Calculated properties

1. bixbyite-type thulium(III) sulfide: B3LYP E$_{form}$ -2.41 eV/atom